Calculated properties

According to DD-RSH-CAM + a hydrogenic model with r²SCAN's band mass, a hafnium atom occupying a gallium lattice site in rhombohedral ZnInGaO4 (R3m, no. 160) (remark: spin-orbit coupling matters here, and is left out; less sure for a partly filled d or f shell; the host's gap may be too wide; this method missed its lab check) has an E(0/+) - E_VBM of 4.44 eV and an E_CBM - E(0/+) of 0.03 eV.

According to transition-state theory on optB88-vdW//r²SCAN+rVV10, the reaction MeSO3H → O3SMe* + H* (by O-H scission, opening one of the surface's Si-O bonds; MeSO3H = methanesulfonic acid) on a-SiO2 with a surface OH coverage of 4.1 per nm² (1.45 nm² surface unit cell, gas-phase pressure of 10 Pa) (remark: r2SCAN+rVV10 missed its lab check on sticking probabilities; a lower path may exist; one patch of a glass that a learned potential made; the slab has a lower form; with estimated vibrations) has a log10 of the rate constant from the adsorbed state in s⁻¹ at 250 °C of -1.5.